First-principles data

According to DFT (PBE), triclinic HfSn3Ge2Si2O16 in P1 has an average electron effective mass of 0.58 m_e.
According to DFT (r2SCAN), Ge2SSe in P21/m has an average electron effective mass of 0.26 m_e.
At the DFT (PBEsol) level, MgCdZnTe3 in P63mc shows an average electron effective mass of 0.10 m_e.
According to DFT-LDA, tetragonal Cu2AlBSe4 in I-4 has an average electron effective mass of 0.14 m_e.
At the DFT (r2SCAN) level, monoclinic Mg2Zn3CdO6 in Cm shows an average electron effective mass of 0.24 m_e.
At the DFT (PBEsol) level, Pb9Cd3SeS5Te6 in Cm (remark: doubtful) shows an average electron effective mass of 0.18 m_e.
At the vdW-DF-C09 level, tetragonal Lu2VAsS8 in I-4m2 shows an average electron effective mass of 0.44 m_e.
At the DFT (PBE) level, triclinic Al2Ga4P3As3 in P1 shows an average electron effective mass of 0.10 m_e.
At the GFN1-xTB (tight binding) level, PbSi2N4 in R3m shows an average electron effective mass of 0.29 m_e.
According to DFT-LDA, a sheet of HfSSe in C2/m (2 layers) has an average electron effective mass of 0.33 m_e.
At the DFT (PBEsol) level, monoclinic YInSc3AlN6 in Cm shows an average electron effective mass of 0.37 m_e.
According to DFT (PBE), an ultrathin sheet of 2H-WSSe in P63mc (1L nanosheet) (remark: doubtful) has an average electron effective mass of 0.64 m_e.
At the PBE+D3(BJ) level, Al5Ga3Te3Se3S2 in Pm shows an average electron effective mass of 0.48 m_e.
According to DFT (PBEsol), HfTi3O8 in I-42m (remark: doubtful) has an average electron effective mass of 1.15 m_e.
According to DFT (PBE), Na3LiNb4O12 in R3 has an average electron effective mass of 1.05 m_e.
According to DFT-LDA, hexagonal Na2LiSb in P63mc has an average electron effective mass of 0.10 m_e.
At the DFT (PBEsol) level, monoclinic BaSrC4N4S4 in C2 shows an average electron effective mass of 1.85 m_e.
According to DFT (PBE), monoclinic ordered InCl0.5I0.5 in C2/m has an average electron effective mass of 0.20 m_e.
According to DFT (PBEsol), monoclinic YScAl4N6 in Cm has an average electron effective mass of 0.76 m_e.
At the DFT (r2SCAN) level, monoclinic In2Ga4As5P in Cm shows an average electron effective mass of 0.04 m_e.
At the DFT (PBEsol) level, orthorhombic Ga4ScAl3P8 in Fmm2 shows an average electron effective mass of 0.43 m_e.
According to DFT (r2SCAN), orthorhombic Cd3TeSe2 in Cmc21 has an average electron effective mass of 0.09 m_e.
According to DFT (PBEsol), monoclinic AlInGa2Zn2O8 in Pm has an average electron effective mass of 0.22 m_e.
According to DFT (r2SCAN), monoclinic Ga4AlSb2As3 in Cm has an average electron effective mass of 0.05 m_e.